r²SCAN+SOC run on Au3Ag2In3 [C2/m], neutral Ag interstitial, 24-atom cell, from the pure elements (remark: doubtful: it includes the strain energy of another functional's geometry) finished: defect formation energy = 0.73 eV
r²SCAN run on orthorhombic ordered W0.25Mo0.75S0.5Te1.5 [Pmm2], neutral antisite S on the Te sublattice (site 1 of 3), 24-atom cell, chemical potentials of the pure elements (remark: doubtful: it includes the strain energy of another functional's geometry) finished: defect formation energy = -1.14 eV
HSE run on monoclinic ordered AlAs0.875Sb0.125 [Cm], neutral native Al interstitial, 48-atom cell, chemical potentials of the pure elements (remark: doubtful: it includes the strain energy of another functional's geometry) finished: defect formation energy = 3.53 eV
SCAN run on Cd4Zn2S3Te3 [P3m1], neutral O interstitial, 36-atom cell, from the pure elements (remark: doubtful: it includes the strain energy of another functional's geometry) finished: defect formation energy = -0.26 eV
r²SCAN+SOC run on monoclinic Ti3Ta3Ge4 [C2], neutral antisite Ge on the Ta sublattice (6-fold site), 30-atom cell, chemical potentials of the pure elements (remark: doubtful: it includes the strain energy of another functional's geometry) finished: defect formation energy = 3.44 eV
MACE-MPA-0 (machine-learned potential) run on trigonal Ga6P4AsSb [P3m1], neutral antisite As on the P sublattice (site 3 of 4), 36-atom cell, chemical potentials of the pure elements finished: defect formation energy = 0.10 eV
GAM run on trigonal ordered HfTaS2.5Se1.5 [P3m1], neutral Se vacancy (site 1 of 3), 36-atom cell, chemical potentials of the pure elements (remark: doubtful: it includes the strain energy of another functional's geometry) finished: defect formation energy = 2.24 eV
r²SCAN+rVV10 run on Ca2AgO6At [R3], neutral Ag vacancy, 40-atom cell, from the pure elements finished: defect formation energy = 1.65 eV
r²SCAN+rVV10 run on monoclinic ordered WS0.25Te1.75 [Cm], neutral antisite Te on the W sublattice (site 3 of 4), 24-atom cell, chemical potentials of the pure elements finished: defect formation energy = 3.26 eV
HSE run on In2Ga5Sb7 [P1], neutral Sb vacancy (site 3 of 7), 28-atom cell, from the pure elements (remark: doubtful: it includes the strain energy of another functional's geometry) finished: defect formation energy = 2.71 eV
r²SCAN+D3(BJ)-ATM run on tetragonal LaCu2Bi2S2O4 [I4/mmm], neutral antisite Cu on the S sublattice, 33-atom cell, chemical potentials of the pure elements finished: defect formation energy = 2.62 eV
r²SCAN run on MgZn3Sn2O8 [Imm2], neutral Zn vacancy (6-fold site), 28-atom cell, from the pure elements finished: defect formation energy = 5.88 eV
HSE run on rhombohedral BaMg2As2O8 [R-3], neutral Ba vacancy, 52-atom cell, chemical potentials of the pure elements (remark: doubtful: it includes the strain energy of another functional's geometry) finished: defect formation energy = 12.55 eV
PET-OMAD-S (machine-learned potential) run on trigonal Sc2HfIr2 [P-3m1], neutral interstitial B atom, 45-atom cell, chemical potentials of the pure elements finished: defect formation energy = 0.96 eV
HSE run on monoclinic Hf8C3N2 [C2/m], neutral Hf vacancy (next to 3 C and 1 N), 26-atom cell, chemical potentials of the pure elements (remark: doubtful: it includes the strain energy of another functional's geometry) finished: defect formation energy = 5.19 eV
GGA-PBEsol run on monoclinic AgCu4Zn8 [C2/m], neutral interstitial H atom, 26-atom cell, chemical potentials of the pure elements finished: defect formation energy = 0.67 eV
vdW-DF2 run on RhPd2Cu9 [P4/mmm], neutral Cu vacancy (site 3 of 4), 48-atom cell, from the pure elements (remark: doubtful: it includes the strain energy of another functional's geometry) finished: defect formation energy = 0.06 eV
GGA-PBEsol run on K3CrH6 [Fm-3m], neutral Cr interstitial, 40-atom cell, from the pure elements finished: defect formation energy = 3.72 eV
HSE run on monoclinic ordered La3AsSe0.5S1.5 [C2/m], neutral S vacancy (site 1 of 2), 36-atom cell, chemical potentials of the pure elements (remark: doubtful: it includes the strain energy of another functional's geometry) finished: defect formation energy = 5.01 eV
r²SCAN run on tetragonal Ti2Te [I4/mmm], neutral Ti vacancy, Ti-rich case, periodic cell with 27 atoms finished: defect formation energy = 0.96 eV
PET-OMat-S (machine-learned potential) run on tetragonal Ti4AuAg [P4/mmm], neutral Au vacancy, 24-atom cell, chemical potentials of the pure elements finished: defect formation energy = 2.04 eV
HSE run on rhombohedral Pd4Ag [R-3m], neutral Pd vacancy (next to 3 Ag and 9 Pd), Pd-rich case, periodic cell with 35 atoms (remark: doubtful: it includes the strain energy of another functional's geometry) finished: defect formation energy = 1.28 eV
r²SCAN run on orthorhombic Au12CuIn3 [Amm2], neutral In vacancy (site 2 of 2), 32-atom cell, chemical potentials of the pure elements finished: defect formation energy = 1.07 eV
HSE run on cubic ZrIr7 [Fm-3m], neutral Ir vacancy (next to 10 Ir and 2 Zr), Ir-rich case, periodic cell with 32 atoms (remark: doubtful: it includes the strain energy of another functional's geometry) finished: defect formation energy = 2.54 eV